{"formula": "Mg₂LaPd₂(100) surface", "sg": "I4/mmm, No. 139", "case": "10.3 Å thin film", "xc": "optB88-vdW", "computed bandgap energy [eV]": 0.00}
{"formula": "NaTaN2", "sg": "I-42d", "case": "(110) surface, 15.0 Å film", "xc": "HSE06 hybrid DFT", "computed bandgap energy [eV]": 1.92}
{"formula": "Bi4As4Se8Te3S", "sg": "Pm", "xc": "HSE06+D3(BJ)", "computed bandgap energy [eV]": 0.70}
{"formula": "HfO2", "sg": "Pmn21", "expt.": "HfO2 (phase not stated): band gap = 5.6 eV", "xc": "HSE12", "computed bandgap energy [eV]": 5.93}
{"formula": "RbAg₂Cl₃", "sg": "Immm, No. 71", "xc": "HSEsol", "computed bandgap energy [eV]": 2.79}
{"formula": "Ag₂CdSiSe₂Te₂", "sg": "Fmm2, No. 42", "xc": "DFT (PBEsol)", "remark": "doubtful: the gap is so narrow that the bands may be crossed or inverted", "computed bandgap energy [eV]": 0.03}
{"formula": "Ca₃Au₂AgIn₃(10-10) surface", "sg": "P-62m, No. 189", "case": "20.5 Å thin film", "xc": "HSE06 hybrid DFT", "computed bandgap energy [eV]": 0.00}
{"formula": "Sc₄HfAl₂(10-11) surface", "sg": "R-3m, No. 166", "case": "8.2 Å thin film", "xc": "r2SCAN meta-GGA", "computed bandgap energy [eV]": 0.00}
{"formula": "Ga4SeS3Te2", "sg": "Cm", "xc": "DD-PBE0", "computed bandgap energy [eV]": 2.93}
{"formula": "TiPdZn₂(110) surface", "sg": "F-43m, No. 216", "case": "4.3 Å thin film", "xc": "r²SCAN+SOC", "computed bandgap energy [eV]": 0.00}
{"formula": "CuIn₂Te₄", "sg": "P-42m, No. 111", "xc": "DFT (PBEsol)", "computed bandgap energy [eV]": 0.00}
{"formula": "RbCdSbBr₅Cl", "sg": "P1, No. 1", "xc": "DD-r²SCANH", "computed bandgap energy [eV]": 4.84}
{"formula": "Al5As3Sb2", "sg": "R3m", "case": "(11-20) surface, 8.3 Å film", "xc": "HSE06 hybrid DFT", "computed bandgap energy [eV]": 1.50}
{"formula": "FeSb₂O₆", "sg": "P4₂/mnm, No. 136", "xc": "r2SCAN meta-GGA", "computed bandgap energy [eV]": 0.00}
{"formula": "Pd₅AgSn₃", "sg": "P6₃/mcm, No. 193", "xc": "r²SCAN+rVV10", "computed bandgap energy [eV]": 0.00}
{"formula": "LaCuNiGe₂(100) surface", "sg": "I-4m2, No. 119", "case": "4.2 Å thin film", "xc": "WC", "computed bandgap energy [eV]": 0.00}
{"formula": "CaAuCuGe₂(100) surface", "sg": "I-4m2, No. 119", "case": "4.2 Å thin film", "xc": "HSE06 hybrid DFT", "computed bandgap energy [eV]": 0.00}
{"formula": "K₂PtH₄(100) surface", "sg": "P4₂/mnm, No. 136", "case": "13.9 Å thin film", "xc": "HISS", "computed bandgap energy [eV]": 4.49}
{"formula": "TiCo₂Si", "case": "(110) slab, about 8 Å thick, with rhodium in place of the outermost cobalt", "xc": "HSE06 hybrid DFT", "computed bandgap energy [eV]": 0.00}
{"formula": "damiaoite (PtIn₂)", "xc": "HSE06 hybrid DFT", "computed bandgap energy [eV]": 0.00}
{"formula": "ordered Sc₀.₂In₀.₈N", "case": "(100) slab, film thickness ~7 Å, {310}-oriented with respect to the parent cubic axes, Al in place of the outermost In", "xc": "r2SCAN meta-GGA", "computed bandgap energy [eV]": 0.49}
{"formula": "Nb₈Au(100) surface", "sg": "I4/mmm, No. 139", "case": "4.8 Å thin film", "xc": "optB88-vdW", "computed bandgap energy [eV]": 0.00}
{"formula": "Ca₂MgRh₃(10-10) surface", "sg": "P6₃/mmc, No. 194", "case": "14.2 Å thin film", "xc": "HSE06 hybrid DFT", "computed bandgap energy [eV]": 0.00}
{"formula": "Cu₂HgGeS₂Se₂(110) surface", "sg": "Fmm2, No. 42", "case": "14.0 Å thin film", "xc": "HSE06 hybrid DFT", "computed bandgap energy [eV]": 0.36}